First-principles data

EtSH adsorbed on hydroxylated anatase TiO2(001), with 4.7 terminal OH per nm² (coverage 0.78 per nm², intact) was studied in r2SCAN+rVV10 (remark: the real surface's reconstruction is left out), where its shortest interfacial S-Ti bond, adsorbate S to substrate Ti equals 2.73 Å.

Within vdW-DF2, EtSH adsorbed on bare TiN(111), ending in Ti (coverage 1.08 per nm², intact) (remark: at best metastable, as a reacted form is lower in r2SCAN+rVV10) is found to have a shortest interfacial S-Ti bond, adsorbate S to substrate Ti of 2.51 Å.